* free-standing Hf₀.₅Zr₀.₅O₂ slab (parent phase: polar orthorhombic Pca21, orientation: (111), cation layers: 8), P ∥ c, alternating Hf/Zr planes, unpassivated: LDA on r2SCAN+rVV10 geometries (remark: not checked against measurements; includes the effect of the field from its faces' net charge) slab energy in excess of the bulk crystal divided by the total area of both surfaces 1.684 J/m², energy with respect to the bulk monoclinic (P21/c) phase 341.5 meV per cation
* 2H-MoS₂ (P63/mmc) substitutionally doped with vanadium to 3.7×10²⁰ cm⁻³ (2% of the molybdenum sites), bulk layered compound, periodic impurities in the neutral charge state, lattice vectors from r2SCAN+rVV10 before doping, SOC off: r2SCAN on r2SCAN+rVV10 geometries (remark: the same calculation in HSE06 missed its lab check) hole effective mass from the plasma frequency 0.806 m0, intraband plasma frequency 0.795 eV
* the reaction SiH2F* → SiH2* + F* on Si/Ti-terminated Ti5Si3(0001): harmonic transition-state theory on r2SCAN+rVV10//rev-vdW-DF2 (remark: the same calculation in rev-vdW-DF2 missed its lab check on barriers; run without spin, with rev-vdW-DF2's change with spin added; the program warned about an electronic state; the barrier may be too low, as DFT didn't follow the whole path) log10 k_f(200 °C) in s⁻¹ 7.8, log10 k_f(300 °C) in s⁻¹ 8.7, log10 k_f(400 °C) in s⁻¹ 9.4, log10 of the reverse reaction rate per site in s⁻¹ at unit coverages and 300 °C 1.9
* interstitial hydrogen impurity just beneath the (111) face of iridium, 1.7 H atoms/nm², lowest-energy site 2.15–4.3 Å below the surface: rev-vdW-DF2 max. host atom displacement 0.06 angstrom, host strain energy E_strain 0.16 eV